Calculated properties

Al₂Ti₄CN (#164) by AM05 → density of states within about 0.4 eV of the Fermi energy 0.420 states/eV per atom
Ni₂Pt₂Fe₃Mn (#47) by PBEsol → density of states within about 0.4 eV of the Fermi energy 1.109 states/eV per atom, spin polarization around the Fermi energy -31.81 %, maximum local spin moment 2.974 μB
Ti₃WC₄ (#166), W(Ti)× defect (site 2 of 2), 32-atom host supercell by r²SCAN → density of states within about 0.4 eV of the Fermi energy 0.299 states/eV per atom
Si5C2Ge3 (Cm), Sn substituting for Ge (site 2 of 3), 1 in 9 by PBEsol → density of states within about 0.4 eV of the Fermi energy 0.145 states/eV per atom
Pt8In2As (P4/mmm) by revTPSS → density of states within about 0.4 eV of the Fermi energy 0.467 states/eV per atom
NaCl-type ThAs by rev-vdW-DF2 → density of states within about 0.4 eV of the Fermi energy 0.585 states/eV per atom
NiFe₂Ir (#123) by r²SCAN (remark: doubtful: the average over energy may be far from the value at the Fermi level itself, and can even change the other way) → density of states within about 0.4 eV of the Fermi energy 0.746 states/eV per atom, spin polarization around the Fermi energy -63.37 %
ordered In₀.₅Al₀.₅P₀.₅Sb₀.₅ (#160) by r²SCAN+rVV10 → density of states within about 0.4 eV of the Fermi energy 0.068 states/eV per atom